transition-state theory on r²SCAN+rVV10 run on OH-terminated amorphous SiO2 (4.1 OH nm⁻²), reaction (O)2SiH(NMe2)* + H2O → (O)2SiH(OH)* + HNMe2 (co-reactant's ligand exchange; following O-H* + SiH(NMe2)3 → O-SiH(NMe2)2* + HNMe2 and then O-H* + O-SiH(NMe2)2* → (O)2SiH(NMe2)* + HNMe2; the grafted Si is bonded to two O of the surface), 1.45 nm² cell (remark: this method missed its lab check on barriers; one patch of a glass that a learned potential made) finished: log10(k/s⁻¹) from the adsorbed state at 300 °C = 6.5, log10(k/s⁻¹) from the adsorbed state at 400 °C = 7.3